Simulation summary

* Ag<sub>3</sub>PSe<sub>4</sub> [Pmn2<sub>1</sub>, orthorhombic], Fe replacing P (Fe<sub>P</sub>), 1 out of 4: DFT-r2SCAN lattice parameter a 8.012 Å, cell length b 7.226 Å, cell length c 6.721 Å, average of the 4 shortest interatomic distances from the doping site 2.315 Å, change in average atomic volume -0.236 %